| crystal | space group | theory | N_v at 300 K [cm⁻³] | E(VB) − E(VB−1) in the spin channel of the valence-band maximum [eV] | energy separation between the spin-up and spin-down valence-band maxima [eV] |
|---|---|---|---|---|---|
| CsNpVI6 | P312 | r2SCAN+U+rVV10 | 3.1e+20 | 0.00 | 0.39 |
| AgPuSe2 | P-42_1m | r2SCAN+rVV10 | 8e+19 | 0.00 | 0.45 |
| Tl2HgNpI6 | R3 | r2SCAN+rVV10 | 2.1e+19 | 0.14 | 0.12 |
| K3TlPu2S6 | C2/m | r2SCAN+rVV10 | 1.3e+20 | 0.36 | 0.11 |